Calculated properties

With transition-state theory on HSE06-D3(BJ)//r2SCAN+rVV10 with a CCSD(T) cluster correction, we obtain for the reaction O-Sn(NMe2)(OH)2* + H2O → O-Sn(OH)3* + HNMe2 (co-reactant's ligand exchange; following O-H* + Sn(NMe2)4 → O-Sn(NMe2)3* + HNMe2 and then O-Sn(NMe2)3* + H2O → O-Sn(NMe2)2(OH)* + HNMe2 and then O-Sn(NMe2)2(OH)* + H2O → O-Sn(NMe2)(OH)2* + HNMe2; the grafted Sn is bonded to one O of the surface) on α-cristobalite SiO2(101) with 4.9 single silanols per nm² (1.63 nm² cell) (remark: r2SCAN+rVV10 missed its lab check on barriers; the products lie above the transition state) a log_10 r for barrier crossing from the gas phase (r in s⁻¹ per unoccupied site, p = 1 Torr, T = 200 °C) of 5.0, a log_10 r for barrier crossing from the gas phase (r in s⁻¹ per unoccupied site, p = 1 Torr, T = 300 °C) of 4.5, a log_10 r for barrier crossing from the gas phase (r in s⁻¹ per unoccupied site, p = 1 Torr, T = 400 °C) of 4.2, a log10 of the rate constant (s⁻¹) for reaction from the adsorbed state at 100 °C of 9.2, a log10 of the rate constant (s⁻¹) for reaction from the adsorbed state at 200 °C of 9.9 and a log10 of the rate constant (s⁻¹) for reaction from the adsorbed state at 300 °C of 10.5.